compound  space group  functional  mean atomic volume [Å^3/atom]
Fr$_2$LiYbCl$_6$  Fm$\bar{3}$m  r2SCAN+rVV10  28.2
KIn(SO$_4$)$_2$  C2/m  r²SCAN  14.6
Bi$_3$O$_2$(PO$_4$)$_2$  P$\bar{1}$  r²SCAN  13.1
Mg$_2$CrWO$_6$  P2$_1$/c  r2SCAN+U  10.1
La$_2$AgScTe$_5$  Cmc2$_1$  r2SCAN+rVV10  30.0
IrCuGa  P$\bar{6}$m2  r²SCAN  13.2
TaV$_5$S$_2$  Immm  r²SCAN  13.8
NaLiFe2Cl8  I-4m2  r2SCAN+U+rVV10  25.3
Rb$_2$OsCl$_4$F$_2$  I4/mmm  r2SCAN+rVV10  24.5
LaAg$_5$Se$_4$  Immm  r²SCAN  24.4
Na3Ca3GaSb4  P63mc  r2SCAN+rVV10  29.6
IrAl6  Cmcm  r²SCAN  15.6
LaGeSi  Immm  r²SCAN  23.1
KAgZrTe$_3$  P2$_1$/m  r2SCAN+rVV10  30.6
ScNbB$_4$  Immm  r²SCAN  9.5
SrYMgIn  P4mm  r²SCAN  30.6